First-principles data

Calculations on La_Zn in rhombohedral ZnInGaO4 (IGZO) in R3m (ordered host, defect charge +1, defect density 1E20/cm³, carrier scattering of phonons omitted, direction-averaged) with PBEsol (partly with r2SCAN force constants) + T-matrix and Boltzmann transport (remark: the same calculation in r2SCAN missed its lab check on dopants that give free carriers; the defect's scattering is probably a little low; the real, disordered material conducts heat much less well) yield a lattice thermal conductivity at 300 K (free paths limited by boundaries to 20 nm) of 4.52 W/(m K), a lattice thermal conductivity at 300 K (free paths limited by boundaries to 100 nm) of 6.78 W/(m K) and a lattice thermal conductivity at 300 K (free paths limited by boundaries to 1000 nm) of 9.75 W/(m K).

With HSE06 (partly with r2SCAN force constants) + T-matrix and Boltzmann transport, we obtain for Cu on Ga's site in wurtzite GaN in P63mc (charge -1, 1 unpaired electron, no free-carrier scattering, 1e20 defects/cm³, averaged over directions) (remark: the same calculation in r2SCAN missed its lab check on dopants that give free carriers; leaves out scattering by the defect's spin or reorientation) a lattice thermal conductivity at 300 K (with only the defect's mass change) of 235 W/(m K).

With PBEsol (partly with r2SCAN force constants) + T-matrix and Boltzmann transport, we obtain for As_P in zinc blende boron monophosphide in F-43m (neutral defects at 1e20 cm⁻³) (remark: the same calculation in r2SCAN missed its lab check) a lattice thermal conductivity at 300 K (free paths limited by boundaries to 20 nm) of 27.5 W/(m K), a lattice thermal conductivity at 300 K (free paths limited by boundaries to 100 nm) of 62.8 W/(m K) and a lattice thermal conductivity at 300 K (free paths limited by boundaries to 1000 nm) of 113 W/(m K).

Calculations on B_i in wurtzite aluminium nitride in P63mc (defect charge +1, conc. 1E20 cm-3, w/o free-carrier scattering, directional avg.) with HSE06 (partly with r2SCAN force constants) + T-matrix and Boltzmann transport (remark: the same calculation in r2SCAN missed its lab check on dopants that give free carriers; the defect's scattering is probably a little low) yield a lattice thermal conductivity at 300 K (free paths limited by boundaries to 20 nm) of 26.9 W/(m K), a lattice thermal conductivity at 300 K (free paths limited by boundaries to 100 nm) of 53.7 W/(m K) and a lattice thermal conductivity at 300 K (free paths limited by boundaries to 1000 nm) of 93.5 W/(m K).

Calculations on C_As in zinc blende gallium(III) arsenide in F-43m (charge state -1, free-carrier scattering neglected, defect concentration 1 × 10²⁰ cm⁻³) with HSE06 (partly with r2SCAN force constants) + T-matrix and Boltzmann transport (remark: the same calculation in r2SCAN missed its lab check on dopants that give free carriers; the defect's scattering is probably a little low) yield a lattice thermal conductivity at 300 K (free paths limited by boundaries to 20 nm) of 5.71 W/(m K), a lattice thermal conductivity at 300 K (free paths limited by boundaries to 100 nm) of 11.9 W/(m K) and a lattice thermal conductivity at 300 K (free paths limited by boundaries to 1000 nm) of 22.5 W/(m K).

With HSE06 (partly with r2SCAN force constants) + T-matrix and Boltzmann transport, we obtain for Cr_Si in 4H-carborundum (4H, Si(h) site, neutral charge state, 2 unpaired electrons, defect concentration 1×10²⁰ cm⁻³) (remark: the same calculation in r2SCAN missed its lab check; leaves out scattering by the defect's spin or reorientation; from a small supercell, whose images affect the defect strongly) a lattice thermal conductivity at 300 K (perpendicular to c) of 276 W/(m K) and a lattice thermal conductivity at 300 K (along c) of 242 W/(m K).

Calculations on Si_i in cubic diamond (carbon) (charge q = 0, 2S = 2, n_def = 1×10²⁰ cm⁻³) with r2SCAN + T-matrix and Boltzmann transport (remark: this method missed its lab check; leaves out scattering by the defect's spin or reorientation) yield a lattice thermal conductivity at 300 K (with only the defect's force-constant change, as if it had no mass) of 605 W/(m K).

Calculations on Fe_i in monoclinic hafnium dioxide in P21/c (q = +3, 3 unpaired e⁻, directional avg., excl. free-carrier scattering) with HSE06 (partly with r2SCAN force constants) + T-matrix and Boltzmann transport (remark: the same calculation in r2SCAN missed its lab check on dopants that give free carriers; the defect's scattering is probably a little low; leaves out scattering by the defect's spin or reorientation; the host's anharmonic force constants fit less well than usual) yield a lattice thermal conductivity at 300 K (1e17 defects/cm³) of 13.1 W/(m K), a lattice thermal conductivity at 300 K (1e18 defects/cm³) of 13.0 W/(m K), a lattice thermal conductivity at 300 K (1e19 defects/cm³) of 12.6 W/(m K), a lattice thermal conductivity at 300 K (1e20 defects/cm³) of 10.3 W/(m K) and a lattice thermal conductivity at 300 K (1e21 defects/cm³) of 5.38 W/(m K).

With HSE06 (partly with r2SCAN force constants) + T-matrix and Boltzmann transport, we obtain for V_O in alpha-aluminium oxide in R-3c (neutral defects at 1e20 cm⁻³) (remark: the same calculation in r2SCAN missed its lab check; a lower structure may have been missed; this charge state may not be the stable one) a lattice thermal conductivity at 300 K (perpendicular to c) of 33.1 W/(m K) and a lattice thermal conductivity at 300 K (along c) of 34.6 W/(m K).

With r2SCAN + T-matrix and Boltzmann transport, we obtain for Tl on Si's site in diamond cubic Si in Fd-3m (charge -1, no free-carrier scattering, 1e20 defects/cm³) (remark: this method missed its lab check on dopants that give free carriers) a lattice thermal conductivity at 300 K (free paths limited by boundaries to 20 nm) of 13.5 W/(m K), a lattice thermal conductivity at 300 K (free paths limited by boundaries to 100 nm) of 26.1 W/(m K) and a lattice thermal conductivity at 300 K (free paths limited by boundaries to 1000 nm) of 37.8 W/(m K).

With PBEsol (partly with r2SCAN force constants) + T-matrix and Boltzmann transport, we obtain for Au_Si in beta-trisilicon tetranitride (charge state -3, off-center Au, phonon-carrier scattering neglected, directionally averaged) (remark: the same calculation in r2SCAN missed its lab check on dopants that give free carriers; the defect's scattering is probably a little low; rough, as it's largely extrapolated to long waves; this method makes the pure crystal's conductivity far too high) a lattice thermal conductivity at 300 K (1e21 defects/cm³) of 9.98 W/(m K).

With r2SCAN + T-matrix and Boltzmann transport, we obtain for P on Mg's site in MgO in Fm-3m (charge +1, no free-carrier scattering) (remark: this method missed its lab check on dopants that give free carriers; the defect's scattering is probably a little low) a lattice thermal conductivity at 300 K (1e17 defects/cm³) of 53.8 W/(m K), a lattice thermal conductivity at 300 K (1e18 defects/cm³) of 53.5 W/(m K), a lattice thermal conductivity at 300 K (1e19 defects/cm³) of 51.5 W/(m K), a lattice thermal conductivity at 300 K (1e20 defects/cm³) of 39.7 W/(m K) and a lattice thermal conductivity at 300 K (1e21 defects/cm³) of 20.6 W/(m K).